Simulation summary

solid W(C11H14)(CO)3 (C11H14 has SMILES CC1Cc2ccccc2C1C), molecular crystal, space group P212121, 4 formula units per primitive cell, hypothetical packing copied from the Cr analogue
functional: rev-vdW-DF2
mean r(W–C): 2.240 Å
intermolecular d_min(C···H): 2.64 Å
intermolecular d_min(O···H): 2.39 Å
minimum intermolecular C–C distance: 3.42 Å
intermolecular d_min(W···O): 4.18 Å

solid W(C10H16Si)(CO)3 (C10H16Si has SMILES Cc1ccc([Si](C)(C)C)cc1), molecular crystal, space group P21/c, 4 formula units per primitive cell, hypothetical packing copied from the Cr analogue
functional: rev-vdW-DF2
mean r(W–C): 2.237 Å
intermolecular d_min(O···H): 2.41 Å
intermolecular d_min(C···H): 2.77 Å
intermolecular d_min(O···C): 3.13 Å
intermolecular d_min(W···O): 4.04 Å

solid W(C7H7O2)(allyl)(CO)2 (C7H7O2 has SMILES COC([O-])=C1C=CC=C1), molecular crystal, space group C2/c, 4 formula units per primitive cell, hypothetical packing copied from the Mo analogue
functional: rev-vdW-DF2
mean r(W–C): 2.260 Å
minimum intermolecular C–C distance: 3.28 Å
intermolecular d_min(C···H): 2.72 Å
intermolecular d_min(O···C): 3.04 Å